Computed values

Calculations on PbN3Cl (space group P21/m) (+2.4% uniaxial strain along [001]) with DFT (PBEsol) yield a calculated smallest direct gap of 2.782 eV.
With HSE06 hybrid DFT, we obtain for SnO2 (space group Ibam) a calculated smallest direct gap of 3.222 eV. Experimentally, SnO2 (tetragonal, P42/mnm) has a band gap of 3.54 eV (300 K).